Calculated properties

According to HSE06, Rb3KZn2Sn2 (Pm) has an average nearest-neighbor distance around Sn (CN = 2) of 2.612 angstrom.